{"formula": "[Al(C9H6NO)(H2O)4]²⁺ dissolved in water", "case": "octahedral, singlet, ligand bound by 1 phenolic O and 1 ring N; ligand, in any protonation state: 8-hydroxyquinolinate", "xc": "B3LYP-D4/C-PCM with no outer waters", "O–H bond length of the H with the most positive partial charge [Å]": 0.973, "zero-point energy correction [kJ/mol]": 612.1, "Al coordination number": 6}
{"formula": "zinc-blende ZnS(110) surface with one H2S for every top-layer Zn, a third of them dissociated into SH and H", "case": "C atom (in C2H6S; bonded to 2 H, C and S) of reacted EtSH (bonded to the surface, from which H2S came loose), coverage 0.82 per nm²", "xc": "r²SCAN on r²SCAN+rVV10 geometries", "remark": "the surface is metastable, as it has a lower form; other products may be lower", "ground-state QTAIM charge of C [e]": -0.03, "Bader charge on C in the core-hole state, including the charge of the hole [e]": -1.07, "screening electrons gained by the adsorbate with the core hole (Bader count, which overstates charge transfer)": 0.20}
{"formula": "HF2⁻ + NH4⁺ cleavage of SiH3-H at its Si-H bond in water", "case": "3 further explicit waters, etchant at 1 mol/L, its parts already together, associative path", "xc": "PBE0-D3(BJ)/SMD//B3LYP-D4", "remark": "this method missed its lab check; the change with temperature is unreliable", "log₁₀(k_TST/s⁻¹) per bond (80 °C, [preassociated etchant] = 1 M)": 1.7}
{"formula": "the reaction HfF4(g) + 4 SiH2Cl2(g) → HfSi2(s) + 2 SiF2(g) + 8 HCl(g)", "xc": "RPBE//rev-vdW-DF2", "remark": "this method missed its lab check, putting depositions too far uphill", "electronic energy of reaction [eV]": 8.79, "ΔG_rxn (200 °C, each gas at 1 bar) [eV]": 5.54, "ΔG_rxn (300 °C, each gas at 1 bar) [eV]": 4.91, "ΔG_rxn (400 °C, each gas at 1 bar) [eV]": 4.28}
{"formula": "CH3C(C)O adsorbate on RhSi(011) in the MnP structure type (axis setting b < a < c), Si-terminated and precovered with 15.2 Si atoms per nm²", "case": "1.58 nm² cell", "xc": "RPBE//rev-vdW-DF2", "remark": "the same calculation in rev-vdW-DF2 missed its lab check on clean surfaces; the surface itself rearranges", "ΔEf (vs. CH4(g), H2O(g), H2(g)) [eV]": 3.94, "change in adsorption energy relative to the clean surface (positive = weaker binding) [eV]": -0.24}
{"formula": "CH3CHC adsorbate on Al/Cu-terminated η2-CuAl(001) slab (axes b < c < a)", "xc": "r²SCAN+rVV10//rev-vdW-DF2", "remark": "the same calculation in rev-vdW-DF2 missed its lab check", "ΔE_form (ref. CH4(g) and H2(g)) [eV]": 3.79}
{"formula": "Ga2O3 in the amorphous phase", "case": "O atom (bonded to 3 Ga at 1.89 to 1.94 Å), defect-free, quenched sample 6", "xc": "r2SCAN", "remark": "such values missed their lab check; a learned potential made the glass", "NQCC C_Q for ¹⁷O [MHz]": 5.84, "asymmetry parameter η of the electric field gradient tensor": 0.62}
{"formula": "a shorted capacitor of polar (Pca21) Hf0.5Zr0.5O2 (001) between Mo(110) electrodes", "case": "8 cation planes thick, ordered alloy, bcc Mo strained to fit the film, single domain, polarization counted from cubic fluorite, with Ge in place of all the outermost cations at its top interface, polarized toward the top interface", "xc": "r²SCAN+rVV10", "remark": "not checked against measurements; an interface reacted", "top-interface n-type SBH change from its stoichiometric value [eV]": -0.45}
{"formula": "wet-etch step in which water, helped by NH3, breaks the Si-Si bond of SiH(OH)-Si on an edge of a ten-atom silicon cluster terminated by H (cluster model of the (100) Si face)", "case": "3 further explicit waters, etchant at 1 mol/L, direct path with no adduct", "xc": "ωB97M-V/SMD//B3LYP-D4", "remark": "this method missed its lab check", "Gibbs free energy barrier at 25 °C (largest rise from the reactants or any preceding minimum) [kJ/mol]": 47.3, "lg(k/s⁻¹) per bond from Eyring theory at 25 °C and c(etchant) = 1 mol/L": 4.5, "log10 of the dilute-limit bimolecular TST rate constant per bond in M⁻¹ s⁻¹ at 25 °C": 4.5}
{"formula": "alpha-quartz SiO2", "sg": "P3221", "case": "Au on Si's site, in its lowest form at each charge", "xc": "HSEsol", "remark": "depends on the cell's size; not checked against measurements", "shift per unit pressure of the (+1/0) defect level measured from the valence band edge, ET − EV [meV/GPa]": 73, "pressure coefficient of the depth of the (+1/0) charge transition level below the conduction band edge [meV/GPa]": 31}
{"formula": "amorphous In-Ga-Zn oxide (In:Ga:Zn = 3:2:1)", "case": "Ga atom (bonded to 4 O at 1.82 to 1.91 Å), defect-free, quenched sample 5", "xc": "r2SCAN", "remark": "such values missed their lab check; a learned potential made the glass", "gallium-71 quadrupolar coupling C_Q [MHz]": -17.4, "asymmetry parameter η of the electric field gradient tensor": 0.56}
{"formula": "titanium aluminum nitride (TiAlN2)", "sg": "I41/amd", "case": "one Ar atom captured by the Al monovacancy, Ar next to 6 N and 3 Ti and 5 Al, one Ti atom moved from its own site to a site of Al, including the vacancy's formation, Ar taken from Ar gas, removed Al referred to the pure element", "xc": "r2SCAN", "remark": "not checked against measurements", "heat of solution without zero-point correction [eV]": 9.81, "zero-point-corrected energy of solution ΔE_sol [eV]": 9.87}
{"formula": "reaction Si2H6* → 2 SiH3* on Ru/Si-terminated CsCl-type RuSi(110) precovered with 3.1 PF3 per nm²", "case": "0.97 nm² cell", "xc": "RPBE//rev-vdW-DF2", "remark": "the barrier may be too low, as DFT didn't follow the whole path", "reverse barrier height, Eb,rev, from products at infinite separation on the surface [eV]": 1.45, "transition-state energy relative to the gas-phase reactant [eV]": 0.32, "ΔEa,app (covered − clean), with gas-phase reference states [eV]": 1.16}
{"formula": "threefold As with two Ga and one As neighbour, carrying a dangling bond, near the interface of Al2O3 on As-terminated GaAs(001)", "case": "1.2 Å into the GaAs from interface 1, the upper As-terminated (001) face of GaAs against Al2O3, total charge 0, reaction: As• + HF → As-F + H", "xc": "r²SCAN+rVV10", "remark": "one path at one site in one model; the released atom ends up bonded, not free; an end point may not be fully relaxed; the path dips below its start; not checked against measurements", "energy of reaction (final minus initial state) [eV]": 1.04}
{"formula": "clean Ru(0001) surface", "case": "band of the symmetric Si-C stretch of CH3 bonded to Ru and Si (one mode per cell) at the reacting site after the step SiHMe3 → SiMe3* + H*, 1.0 nm² cell", "xc": "rev-vdW-DF2", "remark": "not checked against measurements; the product may have lower forms", "infrared band strength per cell for out-of-plane polarisation [km/mol]": 0.5}
{"formula": "a-Al2O3/a-SiO2 interface with a nearby oxygen vacancy", "case": "0.5 Å into the amorphous SiO2 from interface 1", "xc": "HSE06", "remark": "one site in one model; shallow levels aren't counted; a lower state of another sort isn't counted", "energetically favored charge state with the Fermi level at the top of the valence band of amorphous Al2O3 [e]": 2, "q(EF = E_CBM), a-Al2O3 [e]": 0.00}